When the reaction Si4H10(g) → Si2H5* + Si2H5* (dissociative adsorption) at two bonded surface atoms (bare Si and bare Si) on Si(110) surface with all other surface sites capped by H (surface cell area 1.25 nm²) is calculated with transition-state theory on rev-vdW-DF2//r²SCAN+rVV10 (remark: r2SCAN+rVV10 missed its lab check on barriers; a lower path may exist; crowded by its periodic images), the log10(k/s⁻¹) from the adsorbed state at 400 °C is 9.0, the log10(k/s⁻¹) from the adsorbed state at 600 °C is 9.9, the log10(k/s⁻¹) from the adsorbed state at 800 °C is 10.4 and the log10(k/s⁻¹) from the adsorbed state at 1000 °C is 10.8. We ran transition-state theory on r²SCAN+rVV10 on the etch step (*O)2Si(OH)2 + H2O(g) + H2O(g) → (*O)Si(OH)3 + *OH + H2O(g) (H2O breaking the Si-O back bond, with a second H2O as the proton's relay; once the site has reacted with 1 H2O) on OH-functionalized amorphous SiO2 at 4.1 OH/nm² (Si site with initial Si-O bond lengths of 1.61, 1.63, 1.63 and 1.63 Å, cleavage of the 1.63 Å bond, 1.45 nm² surface cell) (remark: this method missed its lab check on barriers; a barrierless path may exist; one patch of a glass that a learned potential made; one site of one small amorphous model; the surface is metastable, as it has a lower form) and found that its log10(k/s⁻¹) for barrier crossing from the adsorbed state at 25 °C is -10.8, its log10(k/s⁻¹) for barrier crossing from the adsorbed state at 250 °C is -0.9 and its log10(k/s⁻¹) for barrier crossing from the adsorbed state at 600 °C is 4.4. When the reaction GeH3* + H* → GeH2* + H2(g) (elimination from an adsorbed fragment; the group's H leaves with the other site's H) at the two atoms of one dimer (Ge-GeH3 and Ge-H) on H-terminated Si(001)-(2×1) except at the reaction site (surface cell area 2.36 nm²) is calculated with transition-state theory on RPBE//r²SCAN+rVV10 (remark: not checked against measurements; may be too high, as the path was followed without spin), the common logarithm of the reaction rate constant over the barrier (s⁻¹) at T = 400 °C is 0.6, the common logarithm of the reaction rate constant over the barrier (s⁻¹) at T = 600 °C is 3.7, the common logarithm of the reaction rate constant over the barrier (s⁻¹) at T = 800 °C is 5.7 and the common logarithm of the reaction rate constant over the barrier (s⁻¹) at T = 1000 °C is 7.1.